First-principles data

OsHfP (P6̄2m, No. 189) was studied in r²SCAN, where its strain ε of the best symmetry-retaining coincidence lattice with AlN(0001) equals 2.7 %, its minimum matching area on AlN(0001) within 2% lattice mismatch equals 109 Å² and its misfit strain for the best simple lattice match to AlN(0001) equals 2.7 %.